Simulation summary

Formula  System  Theory  Remark  ΔE$_a$,app (covered − clean), with gas-phase reference states [eV]
reaction MoH2Cp2* → MoH2(Cp)* + (Cp)* on Mo(110) precovered with 1.7 (Cp) per nm²  in-plane cell area 1.75 nm²  optB88-vdW//rev-vdW-DF2  the same calculation in rev-vdW-DF2 missed its lab check on clean surfaces' barriers; the barrier may be far too high, as the path may not begin at the reactant's lowest pose; the clean surface was searched harder than the layer; the clean surface's value is doubtful  1.11
reaction Ru(EtCp)(dmpd)* → Ru(CH3C(CH)CHC(CH2)CH3)(EtCp)* + H* on Ru(0001) precovered with 0.6 dmpd per nm²  1.59 nm² cell, dmpd: 2,4-dimethylpentadienyl  rev-vdW-DF2  this method missed its lab check on clean surfaces' barriers; it binds differently on the clean surface  0.34
reaction Ir(acac)3* → Ir(CH3C(O)CC(CH3)O)(acac)2* + H* on Ir(111) precovered with 3.7 NH per nm²  1.61 nm² cell, acac: acetylacetonate  rev-vdW-DF2  this method missed its lab check on clean surfaces' barriers; the layer rearranges into a higher form than its reference, and a lower one may exist; the search may have missed a lower arrangement of the layer; it binds differently on the clean surface  1.12
N$_2$* → 2 N* on O-precovered Rh(111) (9.9 O/nm²)  in-plane cell area 1.01 nm²  rev-vdW-DF2  this method missed its lab check on clean surfaces' barriers; the barrier may be too high, as the path starts above the reactants' lowest state; the layer rearranges into a higher form than its reference, and a lower one may exist; the search may have missed a lower arrangement of the layer; it binds differently on the clean surface  2.08